DFT results

HISS + transition-state theory with a kT/h prefactor gives a germanium dangling bond back-bonded to three oxygen atoms near the interface of GeO<sub>2</sub> with Ge(001) (3.7 Å into the amorphous GeO2 from interface 2, total charge 0, reaction: Ge• + HF → Ge-F + H) (remark: one path at one site in one model; the path isn't fully converged; not checked against measurements) a log10 of the zero-point-corrected forward rate per second (at 125 °C) of -8.5, a log10 of the zero-point-corrected forward rate per second (at 400 °C) of 0.5, a log10 of the zero-point-corrected reverse rate per second (at 125 °C) of 2.1 and a log10 of the zero-point-corrected reverse rate per second (at 400 °C) of 6.8.